Relaxed structures from a DFT study of an O vacancy near the interface of orthorhombic HfO2(100) on amorphous SiO2

They can include metastable forms and reference structures, such as a clean host or a free molecule. Learned potentials proposed many of the starting structures, and made any amorphous part.

A periodic cell (Hf50O173Si37, charge -1, net moment 1 μB), relaxed in HSE06:
260
Lattice="11.2608 0 0 0.0512 11.2991 0 0 0 25.829" pbc="T T T"
O 9.648 7.954 0.015
O 11.167 10.2 0.034
O 6.713 1.058 0.161
O 2.884 5.994 0.153
O 4.946 7.62 0.225
O 9.274 1.892 0.294
O 0.353 6.756 0.32
O 7.243 8.836 0.268
O 4.871 4.134 0.423
O 2.445 10.904 0.394
Hf 2.392 1.819 0.963
Hf 9.078 4.103 0.964
Hf 1.098 4.955 0.992
Hf 3.546 9.284 1.113
Hf 11.249 8.557 1.2
Hf 4.617 5.855 1.307
Hf 6.801 10.667 1.282
Hf 10.418 0.594 1.442
Hf 5.872 2.78 1.367
Hf 8.191 7.362 1.407
O 4.217 1.591 1.795
O 8.75 10.701 1.762
O 10.868 3.678 1.851
O 6.557 6.169 1.877
O 1.853 8.412 1.895
O 0.936 1.072 2.449
O 7.663 3.303 2.423
O 2.007 3.366 2.441
O 5.301 10.037 2.413
O 3.176 5.546 2.642
O 8.855 5.572 2.569
O 4.148 7.855 2.649
O 9.878 7.889 2.555
O 6.453 0.993 2.735
O 10.988 10.173 2.664
O 0.709 6.106 2.933
O 5.279 4.004 3.021
O 7.467 8.635 2.977
O 3.009 10.666 3.026
O 9.759 1.6 3.114
Hf 4.587 0.492 3.622
Hf 0.25 2.811 3.626
Hf 7.035 5.076 3.648
Hf 2.408 7.288 3.627
Hf 9.234 9.644 3.716
Hf 7.915 1.781 4.039
Hf 3.409 4.042 4.015
Hf 10.264 6.257 4.026
Hf 5.633 8.543 3.98
Hf 1.246 10.815 3.988
O 3.484 1.951 4.468
O 10.292 4.193 4.514
O 5.806 6.487 4.47
O 1.24 8.745 4.501
O 8.058 11.031 4.564
O 0.504 1.26 5.024
O 7.261 3.531 5.044
O 9.526 8.054 5.036
O 5.036 10.3 5.032
O 2.738 5.785 5.1
O 1.663 3.518 5.21
O 8.438 5.772 5.187
O 3.921 8.03 5.23
O 10.631 10.329 5.223
O 6.145 1.271 5.317
O 4.637 4.225 5.712
O 0.175 6.482 5.707
O 6.922 8.785 5.688
O 2.445 11.036 5.715
O 9.111 1.982 5.764
Hf 2.282 1.779 6.275
Hf 9.055 4.037 6.289
Hf 4.552 6.299 6.266
Hf 11.293 8.604 6.289
Hf 6.822 10.836 6.304
Hf 10.302 0.571 6.649
Hf 1.349 5.102 6.647
Hf 8.098 7.365 6.583
Hf 3.598 9.613 6.602
Hf 5.816 2.847 6.667
O 6.391 6.131 7.069
O 1.916 8.451 7.099
O 4.09 1.713 7.204
O 10.89 3.944 7.155
O 8.605 10.764 7.283
O 0.805 1.158 7.59
O 9.862 7.869 7.602
O 7.587 3.408 7.69
O 3.143 5.624 7.67
O 5.349 10.187 7.652
O 11.075 10.161 7.71
O 8.744 5.62 7.804
O 4.269 7.927 7.824
O 6.461 1.158 7.945
O 1.976 3.371 7.91
O 0.773 6.211 8.336
O 7.44 8.336 8.303
O 9.718 1.737 8.425
O 5.227 3.931 8.419
O 3.03 10.751 8.361
Hf 2.494 7.385 8.844
Hf 0.168 2.869 8.923
Hf 6.915 5.191 8.873
Hf 4.715 0.583 8.959
Hf 10.166 6.415 9.133
Hf 8.777 9.759 9.122
Hf 1.154 10.774 9.104
Hf 3.408 3.998 9.323
Hf 5.668 8.7 9.252
Hf 7.888 1.882 9.352
O 1.213 8.731 9.621
O 5.679 6.577 9.663
O 10.278 4.329 9.811
O 3.512 1.93 9.96
O 0.578 1.215 10.098
O 2.726 5.794 10.226
O 9.584 8.111 10.212
O 10.585 10.33 10.3
O 7.256 3.7 10.396
O 8.382 5.946 10.351
O 5.003 10.391 10.357
O 3.861 8.139 10.479
O 6.154 1.438 10.598
O 1.595 3.518 10.598
O 7.211 9.044 10.792
O 4.628 4.282 11.039
O 11.283 6.549 10.979
O 9.089 2.221 11.13
O 2.204 10.822 11.096
Hf 9.011 4.265 11.445
Hf 4.451 6.374 11.389
Hf 0.133 8.652 11.38
Hf 2.151 1.542 11.474
Hf 9.966 0.438 11.616
Hf 6.712 10.963 11.625
Hf 1.236 5.263 11.816
Hf 8.258 7.535 11.783
Hf 5.891 3.056 12.089
O 6.387 6.391 12.096
Hf 3.367 9.5 12.201
O 1.831 8.245 12.251
O 10.814 4 12.492
O 8.441 11.086 12.519
O 0.306 1.506 12.601
O 3.015 5.811 12.793
O 3.474 1.043 12.912
O 8.778 5.806 12.944
O 9.895 8.157 12.858
O 10.966 10.3 12.879
O 6.078 1.288 13.109
O 4.615 7.745 13.09
O 5.165 10.373 13.065
O 1.899 3.319 13.244
O 7.438 3.831 13.207
Si 0.294 2.896 13.389
O 7.268 8.337 13.416
Si 6.105 7.271 13.489
O 4.548 3.452 13.578
Si 4.774 0.526 13.741
O 0.81 5.872 13.737
Si 10.335 9.273 13.969
Si 7.805 5.181 14.098
O 2.742 9.887 14.101
Si 2.288 6.149 14.271
Si 3.164 3.547 14.353
O 6.501 6.083 14.562
O 11.002 2.712 14.85
O 0.341 8.748 14.805
O 2.893 4.922 15.147
O 2.571 7.465 15.135
Si 1.925 8.955 15.104
O 9.201 9.598 15.086
O 4.741 0.702 15.372
O 2.844 2.388 15.447
O 8.675 5.008 15.449
O 0.387 0.325 15.952
Si 11.031 1.789 16.168
Si 4.083 1.855 16.326
O 9.507 7.362 16.424
O 5.033 3.177 16.506
O 9.48 1.588 16.579
Si 9.22 8.952 16.583
O 1.856 9.558 16.636
Si 9.387 5.779 16.688
O 10.779 5.023 17.031
Si 0.612 10.473 17.101
O 0.552 2.642 17.296
O 7.468 3.1 17.283
O 7.799 9.161 17.396
O 10.464 9.673 17.353
Si 6.009 3.606 17.714
O 3.662 1.423 17.839
Si 8.662 2.191 17.826
Si 11.049 3.821 18.094
O 6.068 5.179 18.12
O 8.604 5.578 18.072
O 0.94 11.284 18.471
O 8.024 0.98 18.667
O 9.696 3.113 18.675
Si 7.079 8.919 18.856
O 5.536 2.777 19.015
Si 7.315 5.819 18.972
O 5.464 9.056 19.149
Si 4.235 1.87 19.304
O 0.673 4.325 19.319
O 7.308 7.388 19.265
O 1.288 6.886 19.668
Si 8.436 0.098 19.948
O 7.79 9.948 19.879
Si 0.352 10.927 19.93
O 0.553 9.348 20.05
O 10.064 11.257 20.001
O 4.696 0.556 20.096
O 3.285 2.671 20.363
O 7.445 5.073 20.391
Si 1.169 5.426 20.356
O 3.087 8.712 20.39
Si 1.552 8.218 20.552
Si 4.694 8.785 20.574
O 2.636 5.094 20.907
O 0.998 0.442 21.12
O 5.078 4.343 21.215
O 8.008 0.894 21.26
O 5.201 7.443 21.325
Si 3.562 3.898 21.421
O 0.189 5.512 21.644
Si 4.685 0.195 21.677
Si 6.582 4.624 21.677
O 5.072 9.928 21.661
O 1.062 7.928 22.071
O 7.247 3.273 22.235
O 3.265 0.444 22.341
Si 7.246 1.679 22.408
Si 1.693 0.658 22.547
O 5.747 1.092 22.495
O 6.504 5.781 22.808
Si 0.457 6.609 22.815
Si 5.465 7.027 22.873
O 3.352 3.657 23.011
O 1.383 2.129 23.143
O 4.089 6.684 23.623
O 10.361 6.739 23.669
O 6.163 8.226 23.73
O 1.249 10.874 23.653
O 8.071 1.404 23.773
O 1.628 6.212 23.831
Si 2.501 2.837 24.13
Si 2.833 6.944 24.65
O 3.302 1.722 24.95
O 2.668 8.467 25.151
Si 5.865 8.665 25.241
Si 1.148 11.048 25.241
Si 7.9 1.908 25.272
Si 10.154 6.412 25.263
O 1.871 3.559 25.493
O 10.643 4.774 25.526
O 7.411 3.404 25.625
O 5.195 10.084 25.635
O 0.583 1.212 25.757
O 8.604 5.87 25.802

A periodic cell (Hf50O173Si37, charge -2), relaxed in HSE06:
260
Lattice="11.2608 0 0 0.0512 11.2991 0 0 0 25.829" pbc="T T T"
O 9.652 7.959 0.018
O 11.173 10.197 0.029
O 6.715 1.06 0.156
O 2.891 5.994 0.155
O 4.952 7.614 0.225
O 9.277 1.896 0.29
O 0.362 6.765 0.318
O 7.247 8.842 0.263
O 4.88 4.144 0.411
O 2.448 10.909 0.394
Hf 2.389 1.824 0.971
Hf 9.079 4.11 0.97
Hf 1.105 4.966 1.012
Hf 3.55 9.296 1.133
Hf 11.251 8.561 1.209
Hf 4.62 5.854 1.32
Hf 6.802 10.672 1.288
Hf 10.419 0.6 1.445
Hf 5.871 2.79 1.366
Hf 8.192 7.369 1.412
O 4.218 1.603 1.794
O 10.869 3.683 1.849
O 8.75 10.711 1.759
O 6.562 6.177 1.876
O 1.857 8.417 1.892
O 0.937 1.078 2.444
O 7.659 3.31 2.417
O 2.004 3.37 2.439
O 5.297 10.043 2.413
O 3.158 5.551 2.635
O 8.854 5.58 2.567
O 9.875 7.897 2.558
O 6.455 0.996 2.727
O 4.15 7.857 2.652
O 10.987 10.181 2.659
O 0.701 6.115 2.927
O 5.271 4.032 3.003
O 7.463 8.651 2.969
O 3.009 10.674 3.021
O 9.756 1.606 3.108
Hf 4.595 0.502 3.636
Hf 0.247 2.818 3.637
Hf 2.412 7.296 3.639
Hf 7.036 5.088 3.656
Hf 9.233 9.653 3.725
Hf 7.912 1.787 4.045
Hf 3.405 4.053 4.024
Hf 10.258 6.263 4.036
Hf 5.636 8.553 3.995
Hf 1.245 10.825 3.992
O 3.485 1.963 4.463
O 10.286 4.198 4.507
O 5.811 6.499 4.467
O 1.239 8.756 4.494
O 8.055 11.039 4.577
O 0.501 1.266 5.016
O 7.257 3.537 5.032
O 9.52 8.061 5.036
O 5.034 10.307 5.035
O 2.733 5.794 5.096
O 1.662 3.524 5.21
O 8.436 5.781 5.192
O 3.92 8.035 5.225
O 10.619 10.338 5.21
O 6.13 1.278 5.292
O 4.633 4.24 5.701
O 0.175 6.485 5.698
O 6.925 8.798 5.691
O 2.445 11.047 5.708
O 9.107 1.987 5.758
Hf 2.292 1.785 6.29
Hf 9.044 4.044 6.303
Hf 4.549 6.312 6.283
Hf 11.289 8.611 6.291
Hf 6.816 10.857 6.325
Hf 8.092 7.379 6.607
Hf 3.579 9.615 6.613
Hf 10.3 0.576 6.661
Hf 5.81 2.855 6.672
Hf 1.343 5.11 6.656
O 10.882 3.951 7.147
O 6.391 6.14 7.07
O 1.916 8.423 7.083
O 4.089 1.719 7.216
O 8.601 10.781 7.332
O 0.798 1.179 7.578
O 9.865 7.872 7.6
O 5.32 10.191 7.64
O 7.579 3.428 7.675
O 3.137 5.63 7.659
O 11.128 10.172 7.66
O 8.742 5.634 7.814
O 4.269 7.929 7.825
O 6.467 1.188 7.878
O 1.969 3.38 7.908
O 0.762 6.207 8.336
O 7.419 8.359 8.31
O 9.711 1.746 8.415
O 5.22 3.946 8.41
O 3.018 10.737 8.361
Hf 2.495 7.377 8.847
Hf 0.163 2.876 8.926
Hf 6.913 5.187 8.882
Hf 4.777 0.539 8.991
Hf 10.159 6.438 9.145
Hf 1.149 10.775 9.105
Hf 8.681 9.796 9.195
Hf 3.41 3.963 9.334
Hf 5.656 8.745 9.28
Hf 7.878 1.815 9.363
O 1.197 8.723 9.602
O 5.691 6.581 9.671
O 10.289 4.343 9.816
O 3.509 1.911 9.96
O 0.586 1.226 10.073
O 2.724 5.774 10.216
O 9.558 8.128 10.227
O 10.566 10.339 10.283
O 7.256 3.685 10.389
O 8.383 5.942 10.359
O 3.841 8.112 10.47
O 4.833 10.374 10.475
O 6.111 1.459 10.572
O 1.591 3.512 10.601
O 7.167 8.992 10.851
O 4.626 4.272 11.036
O 11.284 6.565 10.976
O 9.093 2.227 11.135
O 2.135 10.804 11.102
Hf 9.011 4.253 11.438
Hf 4.459 6.364 11.378
Hf 0.143 8.674 11.377
Hf 2.14 1.52 11.464
Hf 6.707 10.949 11.544
Hf 9.898 0.418 11.624
Hf 1.229 5.264 11.801
Hf 8.264 7.514 11.809
Hf 5.893 3.05 12.083
O 6.39 6.344 12.11
O 1.839 8.261 12.241
Hf 3.398 9.522 12.16
O 10.815 4.002 12.492
O 0.289 1.498 12.586
O 8.404 11.075 12.561
O 3.009 5.801 12.779
O 3.47 0.997 12.896
O 9.913 8.138 12.869
O 10.954 10.295 12.876
O 8.782 5.782 12.956
O 6.065 1.285 13.075
O 4.625 7.719 13.084
O 5.191 10.343 13.085
O 1.895 3.304 13.242
O 7.447 3.8 13.217
Si 0.29 2.883 13.373
Si 6.103 7.225 13.5
O 7.29 8.266 13.472
O 4.54 3.441 13.574
Si 4.785 0.5 13.721
O 0.807 5.876 13.729
Si 10.341 9.266 13.966
Si 7.803 5.153 14.1
O 2.761 9.892 14.09
Si 3.157 3.545 14.342
Si 2.288 6.15 14.253
O 6.484 6.028 14.576
O 11.009 2.706 14.844
O 0.351 8.763 14.813
O 2.886 4.921 15.136
O 2.574 7.463 15.124
Si 1.943 8.96 15.081
O 9.211 9.593 15.092
O 4.755 0.708 15.357
O 2.846 2.391 15.449
O 8.678 4.996 15.457
O 0.396 0.322 15.953
Si 11.04 1.786 16.159
Si 4.095 1.855 16.307
O 9.517 7.355 16.432
O 5.043 3.179 16.503
O 9.489 1.583 16.58
Si 9.237 8.947 16.581
O 1.878 9.556 16.625
Si 9.393 5.772 16.686
O 10.785 5.017 17.035
Si 0.63 10.463 17.091
O 0.556 2.635 17.296
O 7.477 3.098 17.285
O 7.817 9.158 17.404
O 10.482 9.665 17.357
Si 6.017 3.606 17.708
O 3.677 1.423 17.828
Si 8.67 2.186 17.823
Si 11.055 3.814 18.093
O 6.077 5.179 18.12
O 8.615 5.575 18.077
O 0.959 11.271 18.468
O 8.027 0.977 18.667
O 9.702 3.106 18.678
Si 7.092 8.917 18.858
O 5.544 2.781 19.014
Si 7.325 5.817 18.971
O 5.475 9.054 19.15
Si 4.243 1.871 19.292
O 0.674 4.319 19.323
O 7.318 7.386 19.27
O 1.289 6.883 19.669
Si 8.445 0.097 19.947
O 7.798 9.948 19.885
Si 0.362 10.925 19.924
O 10.073 11.258 19.99
O 4.701 0.557 20.088
O 0.557 9.346 20.057
O 3.293 2.67 20.355
O 7.45 5.073 20.392
Si 1.172 5.422 20.358
O 3.093 8.705 20.385
Si 1.557 8.214 20.553
Si 4.7 8.783 20.573
O 2.641 5.091 20.903
O 1.001 0.442 21.118
O 5.081 4.343 21.217
O 8.023 0.896 21.26
O 5.208 7.444 21.327
Si 3.566 3.894 21.419
O 0.196 5.511 21.648
Si 4.687 0.198 21.67
Si 6.586 4.625 21.677
O 5.071 9.93 21.656
O 1.07 7.925 22.071
O 7.251 3.273 22.231
O 3.268 0.451 22.333
Si 7.254 1.679 22.408
Si 1.696 0.662 22.547
O 5.755 1.091 22.484
O 6.51 5.782 22.807
Si 0.466 6.608 22.822
Si 5.469 7.028 22.878
O 3.352 3.654 23.008
O 1.383 2.134 23.138
O 4.093 6.681 23.62
O 10.368 6.743 23.672
O 6.163 8.229 23.732
O 1.256 10.878 23.652
O 8.075 1.406 23.772
O 1.64 6.213 23.831
Si 2.498 2.84 24.135
Si 2.842 6.948 24.658
O 3.299 1.721 24.947
O 2.68 8.473 25.147
Si 5.865 8.666 25.247
Si 1.152 11.05 25.244
Si 7.902 1.911 25.274
Si 10.16 6.418 25.27
O 1.873 3.565 25.495
O 10.648 4.782 25.531
O 7.416 3.409 25.617
O 5.194 10.085 25.638
O 0.583 1.214 25.752
O 8.608 5.876 25.801
